First-principles data

Within r²SCAN, P substituting for Si at the Σ3 (112)[11̄0] symmetric tilt boundary in fluorite CoSi₂ (substituting for Si 1.0 Å from the boundary plane, one solute atom per 1.04 nm²) (remark: not checked against measurements) is found to have a solute segregation energy, referenced to a substitutional site in bulk CoSi₂ (negative values favour segregation) of 0.00 eV.